Simulation summary

Q: What does PBEsol ΔSCF on r2SCAN+rVV10 geometries give for a C atom (bonded to 3 H and C) of intact adsorbed BuNH2 on a-HfO₂ with OH coverage of 6.7 nm⁻² (coverage 0.84 per nm²) (remark: not checked against measurements; one small patch, and a learned potential made the glass)?
A: The core-level C 1s binding-energy shift (relative to C bonded to 3 H and C in gaseous BuNH2) is -0.77 eV.